{"compound": "orthorhombic BaPt2Si (barium platinum silicide)", "space_group": "Pmmn", "method": "r2SCAN", "formation energy [eV per atom]": -0.9}